formula, space group, functional, formation energy [eV per atom]
Gd12Nb3AsO28, C2/m, DFT-r2SCAN, -3.44
orthorhombic Pd₄KSe₂, Cmmm, DFT-r2SCAN, -0.49
NiIr2, Immm, DFT-r2SCAN, -0.01
monoclinic Cd₇Mg₁₆GeTe₈Se₁₆, Pm, HSEsol, -1.04
rhombohedral TiPrN₂, R3̄m, DFT-r2SCAN, -1.51
trigonal Bi₅Au₃Sb, P31m, r2SCAN+D4, 0.01
tetragonal IrRu₂B₂, P4/mbm, DFT-r2SCAN, -0.12
orthorhombic RhNi₂B, Cmcm, DFT-r2SCAN, -0.22